DFT results

RuSbS (Pbca) | r2SCAN+rVV10 | calculated least direct gap: 0.87 eV
PbBiTe4 (P-3m1) | r2SCAN+rVV10 | density: 7.49 g/cm³ | energy above competing phases: 31 meV/atom | cohesive energy: 2.86 eV/atom